Simulation summary

1. NbV6Mo5 (space group Cmmm, orthorhombic): r²SCAN absorption of a small sphere in water (400 to 700 nm) 10 μm²/μm³, absorption of a small sphere in water (700 to 1350 nm) 4.2 μm²/μm³
2. BaCaAg2Zn2 (space group P-3m1, trigonal): r²SCAN absorption of a small sphere in water (400 to 700 nm) 31 μm²/μm³, absorption of a small sphere in water (700 to 1350 nm) 5.2 μm²/μm³
3. La8CuAl2 (space group C2/m, monoclinic): r²SCAN absorption of a small sphere in water (400 to 700 nm) 15 μm²/μm³, absorption of a small sphere in water (700 to 1350 nm) 3.9 μm²/μm³
4. BaPt2As2 (space group C2/m, monoclinic): r²SCAN absorption of a small sphere in water (400 to 700 nm) 10 μm²/μm³, absorption of a small sphere in water (700 to 1350 nm) 3.1 μm²/μm³
5. Pd2PtAg (space group R-3m, rhombohedral): r²SCAN absorption of a small sphere in water (400 to 700 nm) 17 μm²/μm³, absorption of a small sphere in water (700 to 1350 nm) 3.5 μm²/μm³
6. Nb2CoPt (space group P4/mmm): r²SCAN absorption of a small sphere in water (400 to 700 nm) 12 μm²/μm³, absorption of a small sphere in water (700 to 1350 nm) 3.6 μm²/μm³
7. Ba5Al5Pb (space group P-6m2, hexagonal): r²SCAN absorption of a small sphere in water (400 to 700 nm) 15 μm²/μm³, absorption of a small sphere in water (700 to 1350 nm) 4.9 μm²/μm³
8. Zr4AuSnC2 (space group P-6m2, hexagonal): r²SCAN absorption of a small sphere in water (400 to 700 nm) 15 μm²/μm³, absorption of a small sphere in water (700 to 1350 nm) 6.7 μm²/μm³
9. Pt8Al (space group I4/mmm, tetragonal): r²SCAN absorption of a small sphere in water (400 to 700 nm) 14 μm²/μm³, absorption of a small sphere in water (700 to 1350 nm) 2.9 μm²/μm³
10. LaCu2Zn9 (space group I41/amd): r²SCAN absorption of a small sphere in water (400 to 700 nm) 12 μm²/μm³, absorption of a small sphere in water (700 to 1350 nm) 3.4 μm²/μm³
11. Ni2RhCu (space group I4/mmm, tetragonal): r²SCAN absorption of a small sphere in water (400 to 700 nm) 13 μm²/μm³, absorption of a small sphere in water (700 to 1350 nm) 2.8 μm²/μm³
12. LaRhAs (space group P-6m2): r²SCAN absorption of a small sphere in water (400 to 700 nm) 22 μm²/μm³, absorption of a small sphere in water (700 to 1350 nm) 5.2 μm²/μm³
13. YIr2Ga2 (space group I4/mmm, tetragonal): r²SCAN absorption of a small sphere in water (400 to 700 nm) 16 μm²/μm³, absorption of a small sphere in water (700 to 1350 nm) 6.3 μm²/μm³
14. Ru2VGe (space group Fm-3m, cubic): r²SCAN absorption of a small sphere in water (400 to 700 nm) 5.3 μm²/μm³, absorption of a small sphere in water (700 to 1350 nm) 1.5 μm²/μm³
15. Mg2PtGe (space group P63/mmc, hexagonal): r²SCAN absorption of a small sphere in water (400 to 700 nm) 15 μm²/μm³, absorption of a small sphere in water (700 to 1350 nm) 3.8 μm²/μm³
16. Sr2Pt4InGa3 (space group P-4m2, tetragonal): r²SCAN absorption of a small sphere in water (400 to 700 nm) 28 μm²/μm³, absorption of a small sphere in water (700 to 1350 nm) 5.0 μm²/μm³